formula	case	theory	remark	¹¹⁵In NQCC (C_Q) [MHz]	electric field gradient asymmetry parameter
amorphous InGaZnO4 of low density (5.53 g/cm³)	In atom (bonded to 6 O; 3.18 Å from the defect) at interstitial H (charge -1; as H on metal; nearest metals Zn at 1.6 Å, Zn at 1.7 Å, In at 3.2 Å, In at 3.4 Å and Zn at 3.4 Å)	DFT-r2SCAN	such values missed their lab check, which had only other elements; a learned potential made the glass; usually not the lowest form at this charge	267	0.39